Crystal & Case & Functional & Remark & Result \\
\hline
hafnon (HfSiO4) & B_Si–Y_Hf, in its lowest form at each charge & HSE06 & not checked against measurements & defect relaxation volume in charge state -1 at EF = E_VBM 2.8 Å3; ΔV_rel (q = -1, EF = EC) -1.2 Å3 \\
baddeleyite (ZrO2) & Al_Zr–N_O, charge +3, spin 1/2, on the O site with 3 Zr at a mean 2.09 Å, about C1 symmetry, nucleus: N with 2 O at 1.30 to 1.35 Å, 1 Al at 1.92 Å and 1 Zr at 2.86 Å, part of the defect and with the most spin & HSE06 & - & smallest-magnitude principal value of the ¹⁴N hyperfine tensor 5.59 MHz; intermediate-magnitude principal value of the ¹⁴N hyperfine tensor 6.77 MHz; largest-magnitude principal value of the ¹⁴N hyperfine tensor 108 MHz; core-polarization contribution to the ¹⁴N isotropic hyperfine coupling constant -33.3 MHz \\
SiMe4 adsorbed on bare hexagonal La2O3(0001) & coverage 0.83 per nm², intact & rev-vdW-DF2//r2SCAN+rVV10 & not checked against measurements & ΔE_ads (negative means binding) -0.38 eV \\
cyclo[CH2CH2CH2CH2CH2]/NiAl(100) adsorption system (Al-terminated surface) & - & r2SCAN+rVV10//rev-vdW-DF2 & the same calculation in rev-vdW-DF2 missed its lab check & binding energy to the surface (negative if bound) -0.39 eV; energy of formation from CH4(g) and H2(g) 3.54 eV \\